DFT results

Q: What does r2SCAN give for YBi3O6 (space group R-3) (remark: has imaginary modes)?
A: The largest imaginary phonon frequency is -56 cm-1, the phonon cut-off frequency ν_max is 652 cm-1 and the highest LO phonon frequency at Γ is 630 cm-1.

Q: What does HSE06 with spin–orbit coupling give for KHgAs (space group P63/mmc)?
A: The intrinsic carrier concentration ni at room temperature is 4.6e+17 cm^-3, the intrinsic carrier concentration ni at T = 600 K is 6.3e+18 cm^-3 and the intrinsic carrier concentration ni at T = 900 K is 1.9e+19 cm^-3.

Q: What does r²SCAN+rVV10 give for Rb2Si2S5 (space group C2/c) (remark: without LO-TO splitting)?
A: The ω_max(Γ) is 643 cm-1.

Q: What does r2SCAN give for TlBS2 (space group R-3m) (at T = 300 K)?
A: The median speed of the phonons responsible for heat conduction along the easiest heat-flow direction is 1.2 km s⁻¹ and the median relaxation time of heat-carrying phonons along the highest-κ direction is 2.3 ps.

Task: estimate the HSE06 with spin–orbit coupling result for p-type transport in Sr2ZnTeO6 (space group C2/m).
Answer: 600 K Seebeck coefficient when doped to 1e+18 carriers per cubic centimeter 795 μV K⁻¹, 600 K Seebeck coefficient when doped to 1e+19 carriers per cubic centimeter 597 μV K⁻¹, 600 K Seebeck coefficient when doped to 1e+20 carriers per cubic centimeter 399 μV K⁻¹ and 600 K Seebeck coefficient when doped to 1e+21 carriers per cubic centimeter 207 μV K⁻¹

Q: What does r²SCAN+U give for MoO(PO4) (space group Cc) (at 600 K)?
A: The intragranular κ_lat along the a axis (grain size 100 nm) is 2.8 W m-1 K-1, the lattice thermal conductivity along the b axis within a single 100 nm grain is 1.5 W m-1 K-1 and the phonon thermal conductivity in the c direction inside one 100 nm grain is 2.5 W m-1 K-1.

Q: What does r2SCAN give for Pb3TiO6 (space group Cmc21) (remark: has imaginary modes; without LO-TO splitting)?
A: The ω_max(Γ) is 798 cm-1.

Q: What does r²SCAN with spin–orbit coupling give for holes in KNbS2 (space group P63/mmc) (remark: The undoped crystal's own electrons and holes change the coefficient by 10 μV/K or more up to 10¹⁸ per cm³ at 900 K, and the second set's often at heavier doping and lower temperature too. Those values hang on the gap, and on giving electrons and holes the same relaxation time. r2SCAN usually makes a gap too narrow. HSE06 gives these bands a gap of 1.29 eV)?
A: The 900 K Seebeck coefficient when doped to 1e+18 carriers per cubic centimeter is 411 μV K⁻¹, the 900 K Seebeck coefficient when doped to 1e+19 carriers per cubic centimeter is 377 μV K⁻¹, the 900 K Seebeck coefficient when doped to 1e+20 carriers per cubic centimeter is 202 μV K⁻¹ and the 900 K Seebeck coefficient when doped to 1e+21 carriers per cubic centimeter is 115 μV K⁻¹.

Q: What does r2SCAN give for YBi(PO4)2 (space group I-4m2)?
A: The ε∞ is 3.51, the ionic dielectric constant is 10.9, the refractive index n is 1.87, the birefringence is 0.117, the below-gap reflectance is 0.093 and the electronic polarizability is 16.4 Å³ per formula unit.

Task: estimate the r²SCAN+U result for GaCrF6 (space group R-3) (at 600 K).
Answer: intragranular κ_lat along the a axis (grain size 100 nm) 4.5 W m-1 K-1, lattice thermal conductivity along the b axis within a single 100 nm grain 4.5 W m-1 K-1 and phonon thermal conductivity in the c direction inside one 100 nm grain 6.4 W m-1 K-1

Task: estimate the r²SCAN with spin–orbit coupling result for Ag2InBSe4 (space group I-4) (remark: The undoped crystal's own electrons and holes change the coefficient by 10 μV/K or more up to 10¹⁸ per cm³ at 900 K, and the second set's often at heavier doping and lower temperature too. Those values hang on the gap, and on giving electrons and holes the same relaxation time. r2SCAN usually makes a gap too narrow. HSE06 gives these bands a gap of 1.51 eV).
Answer: intrinsic thermopower at 600 K -576 μV K⁻¹ and intrinsic thermopower at 900 K -379 μV K⁻¹

Task: estimate the r2SCAN result for Zr3Ni4Sb2As2 (space group I-42m).
Answer: constant-volume specific heat capacity at 298 K 0.285 J/g·K

Q: What does r²SCAN with spin–orbit coupling give for holes in YAl2N3 (space group Cmc21)?
A: The peak thermoelectric power factor per relaxation time at room temperature for a thermopower magnitude of 100 μV/K or more is 7.6 ×10¹⁰ W/(m K² s).

Task: estimate the r2SCAN result for InPS4 (space group I-4) (remark: signs depend on the cell's orientation).
Answer: electro-optic coefficient r41 4.25 pm/V, electro-optic coefficient r13 4.21 pm/V, electro-optic coefficient r63 4.17 pm/V and electro-optic coefficient r51 3.56 pm/V

Q: What does r2SCAN give for Cu2CdSiTe2S2 (space group C2) (at T = 300 K)?
A: The upper cut-off frequency enclosing 50% of the integrated spectral thermal conductivity κ(ω) for 100 nm grains is 37 cm-1 and the upper cut-off frequency enclosing 90% of the integrated spectral thermal conductivity κ(ω) for 100 nm grains is 66 cm-1.

Task: estimate the r2SCAN result for BeZnSn2As4 (space group I-42m).
Answer: Fröhlich polaron constant α of conduction electrons 0.085, Eb (electron polaron) 2.5 meV, e⁻ polaron eff. mass 0.13 m₀, Fröhlich coupling constant α for holes 0.117, E_bind of the hole polaron 3.4 meV and polaron mass for holes 0.29 m₀